Computed values

According to HSE06, Ag$_{2}$TlAlS$_{4}$ in I-4 has a formation energy of -0.54 eV per atom. According to PBEsol, InAl$_{3}$P$_{2}$Sb$_{2}$ in Cmm2 has a formation energy of -0.23 eV per atom. At the LDA level, Rh5Si3 in Pbam (remark: doubtful: it includes the strain energy of another functional's geometry) shows a formation energy of -0.79 eV per atom. At the PBEsol level, Co$_{7}$Cu$_{3}$ in P-6m2 shows a formation energy of 0.09 eV per atom. According to BEEF-vdW, Ir$_{2}$NiO$_{6}$ in P4$_{2}$/mnm (remark: doubtful: it includes the strain energy of another functional's geometry) has a formation energy of -0.76 eV per atom. At the PBEsol+D3(BJ) level, Sr$_{2}$ZnPBi in P2$_{1}$/m (remark: doubtful: it includes the strain energy of another functional's geometry) shows a formation energy of -0.80 eV per atom. At the LDA level, In$_{3}$Ga$_{3}$PAs$_{5}$ in R3 shows a formation energy of -0.23 eV per atom. According to r²SCAN, In$_{7}$N$_{2}$P$_{3}$As$_{2}$ in Cm has a formation energy of -0.19 eV per atom. At the PET-OMAD-S (machine-learned potential) level, BaSrCdHg$_{3}$ in R3m shows a formation energy of -0.43 eV per atom. At the HSE06 level, HfRuFeGa in F-43m (remark: doubtful: it includes the strain energy of another functional's geometry) shows a formation energy of -0.28 eV per atom. According to r²SCAN, BiAlTe$_{3}$ in P2$_{1}$/m has a formation energy of -0.33 eV per atom. According to PBEsol, MnV3Cr3Ru in Pmmm has a formation energy of -0.16 eV per atom.